UCo$_3$B$_2$ (#191) was studied in DFT (r2SCAN), where its states at the Fermi level per eV per atom of its element (U 6d) equals 0.11, its states at the Fermi level per eV per atom of its element (U 5f) equals 0.86, its states at the Fermi level per eV per atom of its element (Co 3d) equals 0.37 and its states at the Fermi level per eV per atom of its element (B 2p) equals 0.10.
Within DFT (r2SCAN), Cu$_3$OF$_5$ (#4) is found to have a states at the Fermi level per eV per atom of its element (Cu 3d) of 0.25, a states at the Fermi level per eV per atom of its element (O 2p) of 0.19 and a states at the Fermi level per eV per atom of its element (F 2p) of 0.044.
Mg$_6$IrAu$_5$ (#65) was studied in DFT (r2SCAN), where its states at the Fermi level per eV per atom of its element (Ir 5d) equals 0.63 and its states at the Fermi level per eV per atom of its element (Au 5d) equals 0.057.
Within DFT (r2SCAN), Ba$_3$Zn$_2$In$_3$ (#63) is found to have a states at the Fermi level per eV per atom of its element (Ba 5d) of 0.70, a states at the Fermi level per eV per atom of its element (Zn 3d) of 0.012, a states at the Fermi level per eV per atom of its element (In 5s) of 0.029 and a states at the Fermi level per eV per atom of its element (In 5p) of 0.88.
Mn4GaC2 (Cmcm) was studied in DFT (r2SCAN), where its states at the Fermi level per eV per atom of its element (Mn 3d) equals 0.48, its states at the Fermi level per eV per atom of its element (Ga 4s) equals 0.021, its states at the Fermi level per eV per atom of its element (Ga 4p) equals 0.21 and its states at the Fermi level per eV per atom of its element (C 2p) equals 0.16.
MoPdPt (Pnma) was studied in DFT (r2SCAN), where its states at the Fermi level per eV per atom of its element (Mo 4d) equals 1.05, its states at the Fermi level per eV per atom of its element (Pd 4d) equals 0.30 and its states at the Fermi level per eV per atom of its element (Pt 5d) equals 0.39.
Within r2SCAN+rVV10, La4SbAsTe2 (P2/m) is found to have a states at the Fermi level per eV per atom of its element (La 5d) of 0.67, a states at the Fermi level per eV per atom of its element (La 4f) of 0.11, a states at the Fermi level per eV per atom of its element (Sb 5s) of 0.002, a states at the Fermi level per eV per atom of its element (Sb 5p) of 0.080, a states at the Fermi level per eV per atom of its element (As 4s) of 0.002 and a states at the Fermi level per eV per atom of its element (As 4p) of 0.056.
Within DFT (r2SCAN), MgMn$_4$Sn$_6$ (#121) is found to have a states at the Fermi level per eV per atom of its element (Mn 3d) of 0.61, a states at the Fermi level per eV per atom of its element (Sn 5s) of 0.045 and a states at the Fermi level per eV per atom of its element (Sn 5p) of 0.27.
ordered Hf$_{0.5}$Ti$_{0.5}$NbC$_2$ (#10) was studied in DFT (r2SCAN), where its states at the Fermi level per eV per atom of its element (Hf 5d) equals 0.21, its states at the Fermi level per eV per atom of its element (Ti 3d) equals 0.44, its states at the Fermi level per eV per atom of its element (Nb 4d) equals 0.53 and its states at the Fermi level per eV per atom of its element (C 2p) equals 0.16.
Within DFT (r2SCAN), YMgNi$_4$Sn$_2$ (#166) is found to have a states at the Fermi level per eV per atom of its element (Y 4d) of 0.77, a states at the Fermi level per eV per atom of its element (Ni 3d) of 0.65, a states at the Fermi level per eV per atom of its element (Sn 5s) of 0.041 and a states at the Fermi level per eV per atom of its element (Sn 5p) of 0.44.
Ca4InSnN2 (Amm2) was studied in DFT (r2SCAN), where its states at the Fermi level per eV per atom of its element (Ca 3d) equals 0.083, its states at the Fermi level per eV per atom of its element (In 5s) equals 0.063, its states at the Fermi level per eV per atom of its element (In 5p) equals 0.33, its states at the Fermi level per eV per atom of its element (Sn 5s) equals 0.029, its states at the Fermi level per eV per atom of its element (Sn 5p) equals 0.52 and its states at the Fermi level per eV per atom of its element (N 2p) equals 0.12.
Within DFT (r2SCAN), Y$_3$AuAl$_3$Sn$_2$ (#189) is found to have a states at the Fermi level per eV per atom of its element (Y 4d) of 0.70, a states at the Fermi level per eV per atom of its element (Au 5d) of 0.17, a states at the Fermi level per eV per atom of its element (Al 3p) of 0.24, a states at the Fermi level per eV per atom of its element (Sn 5s) of 0.027 and a states at the Fermi level per eV per atom of its element (Sn 5p) of 0.24.
Ni$_5$Ga$_3$Sn$_2$ (#63) was studied in DFT (r2SCAN), where its states at the Fermi level per eV per atom of its element (Ni 3d) equals 0.45, its states at the Fermi level per eV per atom of its element (Ga 4s) equals 0.037, its states at the Fermi level per eV per atom of its element (Ga 4p) equals 0.21, its states at the Fermi level per eV per atom of its element (Sn 5s) equals 0.040 and its states at the Fermi level per eV per atom of its element (Sn 5p) equals 0.26.
Within DFT (r2SCAN), ZrMoAl (#74) is found to have a states at the Fermi level per eV per atom of its element (Zr 4d) of 1.23, a states at the Fermi level per eV per atom of its element (Mo 4d) of 0.85 and a states at the Fermi level per eV per atom of its element (Al 3p) of 0.18.
Within DFT (r2SCAN), NdCoSi (#129) is found to have a states at the Fermi level per eV per atom of its element (Nd 5d) of 0.40, a states at the Fermi level per eV per atom of its element (Co 3d) of 0.30 and a states at the Fermi level per eV per atom of its element (Si 3p) of 0.19.
Within DFT (r2SCAN), ScNi$_2$Sb$_2$ (#129) is found to have a states at the Fermi level per eV per atom of its element (Sc 3d) of 0.55, a states at the Fermi level per eV per atom of its element (Ni 3d) of 0.50, a states at the Fermi level per eV per atom of its element (Sb 5s) of 0.050 and a states at the Fermi level per eV per atom of its element (Sb 5p) of 0.29.